Computed values

With HSE06 + Boltzmann transport with a constant mean free path, we obtain for Heusler LiNi2Sn (r2SCAN structure) (remark: the same calculation in r2SCAN missed its lab check; the lattice has imaginary phonons at 295 K in one or more functionals) an ordinary weak-field Hall coefficient at 295 K (negative if electron-like) of 0.095 ×10⁻¹⁰ m³/C.